Computed values

TaH3Cp2 adsorbed on Si-terminated TaSi2(10-12) was studied in rev-vdW-DF2, where its ΔE_ZPE upon adsorption equals -0.01 eV, its net QTAIM charge on the adsorbate equals 0.05 e, its work function change upon adsorption at one adsorbate per 2.04 nm² equals -1.44 eV and its harmonic ν_max of the adsorbate equals 3163 1/cm.
Within rev-vdW-DF2, Al(CH3)2Cp adsorbed on Al/Rh-terminated RhAl(110) is found to have a ΔE_ZPE upon adsorption of 0 eV, a net QTAIM charge on the adsorbate of -0.08 e, a work function change upon adsorption at one adsorbate per 1.01 nm² of -0.88 eV and a harmonic ν_max of the adsorbate of 3090 1/cm.
Within rev-vdW-DF2, Nb(N(CH3)2)5 adsorbed on Si-terminated NbSi2(10-12) is found to have a ΔE_ZPE upon adsorption of 0.02 eV, a net QTAIM charge on the adsorbate of 0.05 e, a work function change upon adsorption at one adsorbate per 2.05 nm² of -0.67 eV and a harmonic ν_max of the adsorbate of 3060 1/cm.
Within rev-vdW-DF2, SiF2 on Si-terminated h-MoSi2(10-11) is found to have a ΔE_ZPE upon adsorption of 0.06 eV, a net QTAIM charge on the adsorbate of -0.09 e, a work function change upon adsorption at one adsorbate per 1.07 nm² of 0.26 eV and a harmonic ν_max of the adsorbate of 843 1/cm.
Within rev-vdW-DF2, RuO4 on the (0001) surface of ruthenium (remark: some starts fell apart, so it may be short-lived) is found to have a ΔE_ZPE upon adsorption of -0.04 eV, a net QTAIM charge on the adsorbate of -2.16 e, a work function change upon adsorption at one adsorbate per 1.02 nm² of 0.13 eV and a harmonic ν_max of the adsorbate of 652 1/cm.
Al(MeCp) adsorbed on Al/Sc-terminated Al3Sc(111) was studied in rev-vdW-DF2, where its ΔE_ZPE upon adsorption equals 0.02 eV, its net QTAIM charge on the adsorbate equals 0.02 e, its work function change upon adsorption at one adsorbate per 1.16 nm² equals -0.52 eV and its harmonic ν_max of the adsorbate equals 3150 1/cm.
Within rev-vdW-DF2, atomic I adsorbate/TiN(100) (mixed N/Ti termination) is found to have a ΔE_ZPE upon adsorption of 0.01 eV, a net QTAIM charge on the adsorbate of -0.62 e, a work function change upon adsorption at one adsorbate per 1.07 nm² of 1.18 eV and a harmonic ν_max of the adsorbate of 108 1/cm.
Within rev-vdW-DF2, WF5 adsorbed on the Si-terminated (112) surface of tetragonal WSi2 (remark: some starts fell apart, so it may be short-lived) is found to have a ΔE_ZPE upon adsorption of 0.03 eV, a net QTAIM charge on the adsorbate of -0.94 e, a work function change upon adsorption at one adsorbate per 1.24 nm² of 0.85 eV and a harmonic ν_max of the adsorbate of 635 1/cm.
CH3Cl adsorbed on Sc/Si-terminated ScSi(010) (axes c < a < b) was studied in rev-vdW-DF2 (remark: the program warned about an electronic state), where its ΔE_ZPE upon adsorption equals 0.02 eV, its net QTAIM charge on the adsorbate equals -0.11 e, its work function change upon adsorption at one adsorbate per 1.16 nm² equals -0.33 eV and its harmonic ν_max of the adsorbate equals 3079 1/cm.
Within rev-vdW-DF2, SiI4* on Si-terminated C54-TiSi2(111) is found to have a ΔE_ZPE upon adsorption of 0.01 eV, a net QTAIM charge on the adsorbate of -0.13 e, a work function change upon adsorption at one adsorbate per 1.36 nm² of -0.17 eV and a harmonic ν_max of the adsorbate of 380 1/cm.
CF2O adsorbed on Co(0001) was studied in rev-vdW-DF2, where its ΔE_ZPE upon adsorption equals -0.02 eV, its net QTAIM charge on the adsorbate equals -0.82 e, its work function change upon adsorption at one adsorbate per 0.85 nm² equals 0.50 eV and its harmonic ν_max of the adsorbate equals 1022 1/cm.
Within rev-vdW-DF2, Mo((CH3)3CN)2(N(CH3)2)2 adsorbed on Si-terminated Mo3Si(110) is found to have a ΔE_ZPE upon adsorption of 0.12 eV, a net QTAIM charge on the adsorbate of -1.29 e, a work function change upon adsorption at one adsorbate per 2.03 nm² of -0.79 eV and a harmonic ν_max of the adsorbate of 3108 1/cm.